DFT results

formula & space group & method & magnetization M [μ_B/atom] \\
\hline
trigonal TiBrCl & P-3m1, #164 & HSE06+D3 & 0.00 \\